Simulation summary

NaLaAsI (P4/mmm); PBE+D3 (remark: doubtful); C44 14.75 GPa; Voigt-Reuss-Hill Poisson ratio ν_VRH 0.263; longitudinal sound velocity vl (polycrystalline) 3.939 km s⁻¹; aggregate shear-wave velocity VS 2.233 km s⁻¹; elastic Debye temperature θD 236.5 K
MoSeTe (P6̄m2), biaxially strained by +3.6% in the (0001) plane; HSE06@PBE (remark: doubtful: the step to a band edge, which was taken from another method's bands, may not hold here); computed direct gap Eg,dir 0.792 eV
K₂NiO₂ (I4/mmm), biaxially strained by -2.4% in the (001) plane; TASK; computed band gap 1.50 eV
PbGeO2 (P4mm); r²SCAN+rVV10; harmonic mean of the directional hole effective masses 1.083 m₀
AuReO₄ (I4₁/a); SevenNet-l3i5 (machine-learned potential) (remark: without LO-TO splitting); top zone-centre optical mode 898 cm-1
In3Ga3N4Sb2 (Cm), -3% biaxial strain in the (100) plane; DFT (PBEsol); volume 17.1 Å³/atom
NaAgCuF₄ (Pc); PBEsol+U; magnetization M 0.14 Bohr magnetons per atom
HfMoS4, sheet, +1.5% biaxial strain in its plane; PET-OMat-S (machine-learned potential); strain energy per atom 5.594 meV atom⁻¹; average in-plane stress (tensile positive) 1.812 N/m
Ti₂NbTa₂C₅ (R3m); DFT (PBE); density of states N(E) averaged over approximately EF ± 0.2 eV 0.310 states/eV per atom
NiCu₂Al (Cmmm), biaxially strained by -1.5% in the (010) plane; DFT (PBE); a 5.008 Å; lattice parameter b 7.290 Å; cell length c 2.675 Å; density ρ 7.234 g/cm³; average nearest-neighbor distance 2.504 Å; minimum distance from Al to its nearest neighbors 2.504 Å
MgAl₂CGe (P3m1); PET-OMAD-S (machine-learned potential); lowest optical phonon frequency at Γ (imaginary shown as negative) 170.2 cm-1
Ba₂ZrTiO₆ (P4/mmm); DFT-LDA; computed direct gap Eg,dir 1.993 eV